Simulation summary

An O atom (bonded to 3 In; 2.81 Å from the defect) at interstitial H (charge -1; as a hydroxyl; nearest metals In at 2.5 Å, In at 2.6 Å, In at 2.8 Å, In at 2.8 Å and Zn at 3.4 Å) in amorphous In-Ga-Zn oxide (In:Ga:Zn = 10:1:1) was studied in LAK on r2SCAN geometries (remark: such values missed their lab check; a learned potential made the glass; it may ionize in a larger cell; metals trap two of the electrons, and in HSE06 such forms are almost never as stable as charge +1), where its quadrupole coupling C_Q of ¹⁷O equals 4.75 MHz.
Within ωB97M-V/SMD//B3LYP-D4 with 12 explicit outer waters, the formation of [SiO(C2H5O2)(OH)2]⁻ and H2O from [SiO(OH)3]⁻ and C2H6O2 in aqueous media (ligand, in any protonation state: ethylene glycol) (remark: not checked against measurements, and ωB97M-V/SMD's mean absolute error on binding constants is 1.8 log units) is found to have a log10 of the equilibrium constant at 25 °C of 0.1 and a standard Gibbs energy of reaction at 25 °C of -0.7 kJ/mol.
tetragonal (P42/nmc) ZrO2 with Ga on 3.12% of the cation sites and F on 1.56% of the anion sites (stress-free, one quasi-random Zr31GaO63F cell) was studied in r²SCAN (remark: not checked against measurements), where its shortest edge of the pseudocubic cell equals 5.090 Å, its middle edge of the pseudocubic cell equals 5.090 Å and its longest edge of the pseudocubic cell equals 5.236 Å.
Within RPBE+D4, interstitial C at the coincidence interface of Al-terminated θ-CuAl2(001) with two sheets of graphene (area per solute 1.08 nm², commensurate at 3:20 surface cells, twist angle of 15°, in-plane strains of 3.5% and -0.4% in the graphene) (remark: the same calculation in r2SCAN missed its lab check; an idealized interface, with no sites tried inside the graphene) is found to have a Rice-Wang change in the work of separation per solute atom (negative if embrittling) (solute on the CuAl2 fracture surface) of 0.02 eV.